Calculated properties

| formula | system | functional | remark | result |
|---|---|---|---|---|
| reduced-density amorphous InGaZnO<sub>4</sub> (ρ = 5.24 g cm⁻³) | In atom (neighbours O at 2.07, 2.15, 2.21, 2.22, 2.24 and 2.27 Å; nearest metal Ga at 3.04 Å; 3.03 Å from the defect) at interstitial H (charge 0; as H on metal; nearest metals Zn at 1.7 Å, Zn at 1.8 Å, In at 3.0 Å, Zn at 3.1 Å and Ga at 3.5 Å) | LAK on r2SCAN geometries | a learned potential made the glass; the structure isn't a minimum in HSE06; the isotropic part lacks core polarization; this form is never the stable one in HSE06 | ¹¹⁵In Fermi contact hyperfine coupling -28.0 MHz; ¹¹⁵In HFCC (smallest-magnitude principal component) -27.7 MHz; intermediate-magnitude principal value of the ¹¹⁵In hyperfine tensor -28.0 MHz; largest-magnitude principal value of the ¹¹⁵In hyperfine tensor -28.3 MHz |
| amorphous SiO<sub>2</sub> surface with an OH density of 4.1 nm⁻² | thiophene adsorbed, 1.45 nm² of surface per supercell | transition-state theory on r2SCAN+rVV10 | not checked against measurements; one patch of a glass that a learned potential made; the reference surface relaxed to a lower form; the slab has a lower form | Arrhenius E<sub>a</sub> for molecular desorption at 250 °C 0.57 eV; log10 of the prefactor of molecular desorption in s⁻¹ at 250 °C 15.8; log10 of the rate coefficient for molecular desorption in s⁻¹ at 150 °C 9.0; log10 of the rate coefficient for molecular desorption in s⁻¹ at 250 °C 10.3; log10 of the rate coefficient for molecular desorption in s⁻¹ at 350 °C 11.2; log10 of the rate coefficient for molecular desorption in s⁻¹ at 450 °C 11.8 |